DFT results

When a two-dimensional crystal of BN is calculated with r²SCAN, the ionization energy is 6.03 eV.
We ran HSE03 on the (100) surface of Sr2GaTaO6 in I4/m (11.1 Å film) and found that its ionization energy is 6.71 eV.
We ran LDA on the InGa₃AsPSb₂ (010) surface in Cm (d_slab = 4.2 Å) and found that its ionization energy is 5.13 eV.
We ran GGA-PBEsol on the Li₂PbGeS₄ (100) surface in I4̄2m (d_slab = 16.2 Å) and found that its ionization energy is 6.19 eV.
When a sheet of BiSbSeTe2 in P2/m (2 layers) is calculated with r²SCAN, the ionization energy is 5.11 eV.
We ran PBE+D3(BJ) on a two-dimensional crystal of As₂Se₃ in C2/m (layer count 1) and found that its ionization energy is 5.11 eV.
When a two-dimensional crystal of Sb₂SSeTe in R3m (3 ML) is calculated with PBE+D3(BJ) (remark: doubtful), the ionization energy is 4.71 eV.
When the beta-TaNO (010) surface (d_slab = 10.1 Å) is calculated with HSE06@PBE, the ionization energy is 4.02 eV.
When the (110) surface of Mg2CdO3 in I4/mmm (6.7 Å film) is calculated with PBE0@PBE, the ionization energy is 6.11 eV.
We ran GGA-PBEsol on the (010) surface of HfSiO4 in Cmmm (6.6 Å film) and found that its ionization energy is 7.28 eV.
We ran PBE+D3(BJ) on a two-dimensional crystal of ScGaS₃ in P3m1 (layer count 1) (remark: doubtful) and found that its ionization energy is 5.00 eV.
We ran PBEsol+D3(BJ) on a two-dimensional crystal of Sn₃S₅Se in R3 (layer count 1) (remark: doubtful) and found that its ionization energy is 6.59 eV.
When the hexagonal CdTe (101̄0) surface (d_slab = 12.1 Å) is calculated with HSE06@PBE, the ionization energy is 5.73 eV. As measured, CdTe (F-43m) has an ionisation energy of 5.8 eV.
We ran GGA-PBE on the CdHgSe₂ (112̄0) surface in P3m1 (d_slab = 4.4 Å) and found that its ionization energy is 5.68 eV.
We ran PBEsol+D3 on a two-dimensional crystal of beta-InSe (layer count 1) and found that its ionization energy is 5.99 eV.
When the YIn₂GaN₄ (010) surface in Cm (d_slab = 5.4 Å) is calculated with r²SCAN, the ionization energy is 4.55 eV.